DFT results

crystal & case & theory & remark & shortest Al-Al distance within the cluster [Å] & shortest distance to a surface H atom [Å] & net Bader charge on the cluster [e] & net Hirshfeld spin moment on the cluster [μB] & adhesion energy against the free cluster frozen in this shape (positive if bound) [eV] \\
\hline
cluster of 2 Al atoms on the 2×1-reconstructed Si(100) surface with one H adsorbed on each dimer atom & lowest form found, including any reaction with the surface & r2SCAN+rVV10 & it reacts with the surface, and a lower structure may well be missing & 2.60 & 1.59 & 1.78 & 0.0 & 2.46 \\